| Compound | Functional | Intra-adsorbate O–Si bond length [angstrom] | Longest Si-I bond length in the adsorbate [angstrom] |
|---|---|---|---|
| SiI2OC(CH3)(CHC(CH3)(O)) adsorbed on Si-terminated PtSi(011) (axes b < a < c) | rev-vdW-DF2 | 1.64 | 2.86 |